Calculated properties

[DFT (PBE)] trigonal SSeW (No. 164) (remark: doubtful: it includes the strain energy of another functional's geometry): relative energy E_rel (reference: P3m1 ordering) = 1.733 meV atom⁻¹